Calculated properties

- the gas-phase dissociative electron attachment e⁻ + BMe3(thf) → BMe2(thf) + CH3⁻, thf: tetrahydrofuran: r²SCAN-D4//ωB97X-D3(BJ) (remark: not checked against measurements) thermochemical threshold energy at 0 K 3.98 eV
- the gas-phase dissociative electron attachment e⁻ + MnCp(CO)2(NCMe) → Mn(CO)2(NCMe) + Cp⁻, NCMe: acetonitrile: r²SCAN-D4//ωB97X-D3(BJ) (remark: not checked against measurements; the double hybrid and the other functionals disagree) thermochemical threshold energy at 0 K 2.39 eV
- gas-phase electron-impact dissociative ionization of Sc(iPr)Cl2 to ScCl2⁺ + iPr + 2 e⁻: CCSD(T)//ωB97X-D3(BJ) (remark: not checked against measurements) thermochemical threshold energy at 0 K 10.01 eV
- gas-phase dissociative electron attachment e⁻ + Sc(OH)(OiPr)2 → Sc(OH)(OiPr)⁻ + OiPr: B2GP-PLYP-D3(BJ)//ωB97X-D3(BJ) (remark: not checked against measurements) thermochemical threshold energy at 0 K 4.42 eV
- the gas-phase dissociative ionization e⁻ + Hf(NH2)3(NMe2) → Hf(NH2)3⁺ + NMe2 + 2 e⁻: CCSD(T)//ωB97X-D3(BJ) (remark: not checked against measurements) thermochemical threshold energy at 0 K 9.94 eV
- the gas-phase dissociative ionization e⁻ + Pt(O2CH)2 → Pt(O2CH) + O2CH⁺ (rearranged) + 2 e⁻: CCSD(T)//ωB97X-D3(BJ) (remark: not checked against measurements) thermochemical threshold energy at 0 K 12.35 eV
- the gas-phase dissociative ionization e⁻ + Mg(OH)(hfac) → Mg(OH)⁺ + hfac + 2 e⁻, hfac: hexafluoroacetylacetonato: B2GP-PLYP-D3(BJ)//ωB97X-D3(BJ) (remark: not checked against measurements) thermochemical threshold energy at 0 K 12.99 eV
- gas-phase dissociative ionization e⁻ + TiH(iPr)3 → Ti(iPr)3 + H⁺ + 2 e⁻: B2GP-PLYP-D3(BJ)//ωB97X-D3(BJ) (remark: not checked against measurements) thermochemical threshold energy at 0 K 16.54 eV